Calculated properties

A Si atom (bonded to 1 O at 1.61 Å, 1 N at 1.78 Å and 2 Si at 2.32 to 2.40 Å; 1.8 Å from the defect's centre; 0.7 Å into the Si from the interface) at an N dangling bond (backed by two Si) (charge +1; 0.2 Å into the Si from the interface) in a stack of (110) silicon with a nitrided SiO2 dielectric was studied in HSE06 ΔSCF (remark: atoms' shifts narrowly missed their lab check; one small model of the interface; the defect has rebonded away from its first site; the frozen core made Si's shifts 12% too large in test molecules), where its BE(Si 2p) − mean BE(Si 2p inside defect-free Si) equals 1.96 eV.
Within r2SCAN ΔSCF on HSE06 geometries, a Si atom (bonded to 1 H at 1.48 Å, 1 O at 1.76 Å and 2 Si at 2.30 to 2.39 Å; bonded to the added H; 1.8 Å into the Si from the interface) at interstitial H (charge +1; 0.9 Å into the Si from the interface) in a stack of Si4O5N2 on Si(001) (remark: atoms' shifts narrowly missed their lab check; one small model of the interface; the frozen core made Si's shifts 12% too large in test molecules) is found to have a BE(Si 2p) − mean BE(Si 2p inside defect-free Si) of 1.34 eV.
A Si atom (bonded to 1 O at 1.66 Å and 3 C at 1.78 to 1.94 Å; 1.8 Å from the defect's centre; 0.1 Å into the 4H-SiC from the interface) at a C dangling bond (backed by three Si) (charge -1; 0.2 Å into the 4H-SiC from the interface) in a stack of SiO2/4H-SiC(1-100) was studied in HSE06 ΔSCF (remark: atoms' shifts narrowly missed their lab check; one small model of the interface; the frozen core made Si's shifts 12% too large in test molecules), where its Si 2p BE shift (reference: mean peak position inside defect-free 4H-SiC) equals -0.39 eV.
A Si atom (bonded to 3 O at 1.70 to 1.74 Å; 1.7 Å from the defect's centre; 1.7 Å into the amorphous SiO2 from the interface) at an O vacancy (charge -1; spin moment 1 μB; 2.7 Å into the amorphous SiO2 from the interface) in a stack of Si3N4 with an overlayer of SiO2 was studied in r2SCAN ΔSCF on HSE06 geometries (remark: atoms' shifts narrowly missed their lab check; one small model of the interface; the mean of any spin-split line; the frozen core made Si's shifts 12% too large in test molecules), where its Si 2p CLS vs. the same atom with the defect absent equals -3.35 eV.
Within PBEsol ΔSCF on r2SCAN geometries, Tl at a substitutional site in Si (charge -1, atom: Si with 3 Si at 2.33 Å and 1 Tl at 2.53 Å, 2.5 Å from the defect) (remark: such values missed their lab check; one k-point can split like atoms by about 0.3 eV; the frozen core may make Si's shifts 10 to 20% too large) is found to have an EB(Si 2p) − EB(Si 2p, perfect crystal) of -0.70 eV.
A Si atom (bonded to 1 H at 1.44 Å and 3 O at 1.60 to 1.65 Å; bonded to the added H; 3.1 Å into the amorphous SiO2 from the interface) at interstitial H (charge -1; 2.3 Å into the amorphous SiO2 from the interface) in a stack of m-HfO2(001) on a-SiO2 was studied in r2SCAN ΔSCF on HSE06 geometries (remark: atoms' shifts narrowly missed their lab check; one small model of the interface; includes a wider rearrangement of the stack; atoms move off their sites; the frozen core made Si's shifts 12% too large in test molecules), where its Si 2p BE shift (reference: mean peak position inside the amorphous SiO2, defect absent) equals -1.57 eV.
Within PBEsol ΔSCF on HSE06 geometries, a Si atom (bonded to 2 Si at 2.31 to 2.38 Å and 2 Ge at 2.37 to 2.41 Å; 1.8 Å into the Si0.5Ge0.5 from the Si0.5Ge0.5/SiO2 interface at the channel's lower face) in a stack of HfO2/SiO2 on Si0.5Ge0.5(001) strained to Si (remark: atoms' shifts narrowly missed their lab check; one small model of the interface; the alloy is an ordered stand-in; the frozen core made Si's shifts 12% too large in test molecules) is found to have a ΔBE(Si 2p) vs. the Si0.5Ge0.5 interior mean of -0.22 eV, an initial-state ΔBE(Si 2p) vs. mean line in the Si0.5Ge0.5 interior of -0.34 eV and a core-hole screening contribution to the Si 2p shift with respect to the average line in the interior of the Si0.5Ge0.5 of 0.12 eV.
Within PBEsol ΔSCF on r2SCAN geometries, a S-on-C substitution in 4H-SiC (4H polytype, charge +2, on the C site with 4 Si at 1.88 to 1.90 Å, atom: Si with 3 C at 1.83 to 1.84 Å and 1 S at 2.18 Å, 2.2 Å from the defect) (remark: such values missed their lab check; the frozen core may make Si's shifts 10 to 20% too large) is found to have a Si 2p XPS chemical shift vs. the equivalent site in the defect-free crystal of 1.31 eV and a Si 2p BE shift referenced to the mean over Si sites in the pristine host of 1.29 eV.
Within r2SCAN ΔSCF on HSE06 geometries, a Si atom (bonded to 3 O at 1.62 to 1.65 Å and 1 Si at 2.51 Å; 1.3 Å from the defect's centre; 5.3 Å into the amorphous SiO2 from the interface) at an O vacancy (charge 0; 4.5 Å into the amorphous SiO2 from the interface) in a stack of SiO2 on Si0.75Ge0.25(001) biaxially strained to the Si lattice constant (remark: atoms' shifts narrowly missed their lab check; one small model of the interface; the alloy is an ordered stand-in; the frozen core made Si's shifts 12% too large in test molecules) is found to have a Si 2p CLS vs. the same atom with the defect absent of -0.64 eV.
A Si atom (bonded to 1 H at 1.47 Å, 2 O at 1.62 to 1.63 Å and 1 Si at 2.39 Å; bonded to the added H; 0.1 Å into the amorphous SiO2 from the Si/SiO2 interface at the channel's upper face) at interstitial H (charge +1; 1.3 Å into the amorphous SiO2 from the Si/SiO2 interface at the channel's upper face) in a stack of HfO2 on Si(001) with an interfacial SiO2 layer was studied in PBEsol ΔSCF on HSE06 geometries (remark: atoms' shifts narrowly missed their lab check; one small model of the interface; the frozen core made Si's shifts 12% too large in test molecules), where its Si 2p CLS vs. the same atom with the defect absent equals 0.29 eV, its contribution of initial-state effects to the silicon 2p XPS shift compared with the same atom without the defect equals 0.22 eV and its final-state (screening) contribution to the Si 2p binding energy shift relative to the same atom in the defect-free structure equals 0.07 eV.